Simulation summary

Crystal & System & Theory & Remark & Log10 of the rate constant in cm³ molecule⁻¹ s⁻¹ (100 °C, high-pressure limit) & Log10 of the rate constant in cm³ molecule⁻¹ s⁻¹ (200 °C, high-pressure limit) & Log10 of the rate constant in cm³ molecule⁻¹ s⁻¹ (300 °C, high-pressure limit) & Log10 of the rate constant in cm³ molecule⁻¹ s⁻¹ (400 °C, high-pressure limit) \\
\hline
the gas-phase oxidative addition Ir(CH2CHCH2)(CO)2 + CH3CH2I → Ir(CH2CHCH2)(C2H5)I(CO)2 & - & transition-state theory with Eckart tunneling on PBE0-D3(BJ)//ωB97X-D3(BJ) & the same calculation in ωB97M-V missed its lab check on rates; may be far slower at low pressure; backside and radical paths weren't searched & -33.8 & -29.9 & -27.3 & -25.5 \\
gas-phase addition reaction of MoO$_{2}$Br$_{2}$ with HBr giving MoO(OH)Br$_{3}$ & - & transition-state theory with Eckart tunneling on PW6B95-D3(BJ)//ωB97X-D3(BJ) & not checked against measurements; part of the path wasn't followed, so the barrier may be higher; may be far slower at low pressure & -21.2 & -19.6 & -18.6 & -17.8 \\
the gas-phase ligand exchange GeH4 + TiCl4 → GeH3Cl + TiHCl3 & - & transition-state theory with Eckart tunneling on CCSD(T)//ωB97X-D3(BJ) & not checked against measurements; its basis overbinds saddles with such heavy atoms, so the barrier is probably too low & -33.7 & -29.2 & -26.3 & -24.2 \\
the gas-phase abstraction Cu(Me-amd) + OH → Cu(CH3NC(CH2)NCH3) + H2O & Me-amd: N,N'-dimethylacetamidinate & transition-state theory with Eckart tunneling on PBE0-D3(BJ)//ωB97X-D3(BJ) & not checked against measurements; in ωB97M-V at 300 °C it's limited by collisions, so only an upper bound; overstated, as the saddle lies below the reactants; the pair may be trapped as a complex & -9.2 & -9.2 & -9.2 & -9.2 \\
metathesis reaction Ti(CH$_{3}$)Cl$_{3}$ + SiH$_{2}$I$_{2}$ → Ti(CH$_{3}$)Cl$_{2}$I + SiH$_{2}$ClI in the gas phase & - & transition-state theory with Eckart tunneling on r²SCAN-D4//ωB97X-D3(BJ) & not checked against measurements & -28.7 & -25.9 & -24.0 & -22.7 \\
metathesis reaction RuOF$_{4}$ + Al(CH$_{3}$)$_{2}$Cl → RuOClF$_{3}$ + Al(CH$_{3}$)$_{2}$F in the gas phase & - & transition-state theory with Eckart tunneling on CCSD(T)//ωB97X-D3(BJ) & not checked against measurements; overstated, as the saddle lies below the reactants; its basis overbinds saddles with such heavy atoms, so the barrier is probably too low & -9.8 & -10.6 & -11.3 & -11.8 \\
gas-phase reaction of copper N,N'-dimethylacetamidinate, Cu(Me-amd), with NH$_{2}$ to form Cu(CH$_{3}$NC(CH$_{3}$)NCH$_{2}$) and NH$_{3}$ & Me-amd: N,N'-dimethylacetamidinate & transition-state theory with Eckart tunneling on PBE0-D3(BJ)//ωB97X-D3(BJ) & not checked against measurements; in ωB97M-V at 300 °C it's limited by collisions, so only an upper bound; overstated, as the saddle lies below the reactants; the pair may be trapped as a complex & -9.2 & -9.2 & -9.1 & -9.1 \\
protonolysis reaction WHF$_{5}$(g) + H$_{2}$(g) → WH$_{2}$F$_{4}$(g) + HF(g) & - & transition-state theory with Eckart tunneling on PW6B95-D3(BJ)//ωB97X-D3(BJ) & the same calculation in ωB97M-V missed its lab check on rates & -27.9 & -24.6 & -22.5 & -21.0 \\
protonolysis reaction MoCl$_{4}$(g) + PH$_{3}$(g) → Mo(PH$_{2}$)Cl$_{3}$(g) + HCl(g) & - & transition-state theory with Eckart tunneling on PBE0-D3(BJ)//ωB97X-D3(BJ) & the same calculation in ωB97M-V missed its lab check on rates & -23.1 & -21.0 & -19.5 & -18.5 \\
gas-phase protolysis TaH3Cp2 + CH3C(O)OH → TaH2(CH3C(O)O)Cp2 + H2 & - & transition-state theory with Eckart tunneling on ωB97M-V//ωB97X-D3(BJ) & this method missed its lab check on rates; part of the path wasn't followed, so the barrier may be higher & -27.2 & -24.6 & -22.9 & -21.7 \\
metathesis reaction Sn(C$_{2}$H$_{5}$)Cl$_{3}$ + Zn(C$_{2}$H$_{5}$)$_{2}$ → Sn(C$_{2}$H$_{5}$)$_{2}$Cl$_{2}$ + Zn(C$_{2}$H$_{5}$)Cl in the gas phase & - & transition-state theory with Eckart tunneling on r²SCAN-D4//ωB97X-D3(BJ) & not checked against measurements & -18.7 & -18.2 & -17.9 & -17.7 \\
gas-phase abstraction Mo((CH3)3CN)2Cl2 + H → Mo(CH3C(CH2)(CH3)N)((CH3)3CN)Cl2 + H2 & - & transition-state theory with Eckart tunneling on PW6B95-D3(BJ)//ωB97X-D3(BJ) & not checked against measurements & -15.2 & -14.3 & -13.6 & -13.1 \\